{"compound": "low-density amorphous structure of InGaZnO4 at 4.75 grams per cubic centimetre", "system": "O atom (bonded to 2 Ga and 1 Zn; 3.10 Å from the defect) at interstitial H (charge -1; as a hydroxyl; nearest metals Ga at 2.4 Å, Zn at 2.6 Å, In at 2.6 Å, Ga at 3.0 Å and Ga at 3.1 Å)", "method": "HSE06 on r²SCAN geometries", "remark": "such values missed their lab check; a learned potential made the glass; metals trap two of the electrons, and in HSE06 such forms are almost never as stable as charge +1; includes a lasting rearrangement of the glass; the sign means little, as η is near 1", "¹⁷O quadrupole coupling constant (C_Q) [MHz]": -5.30}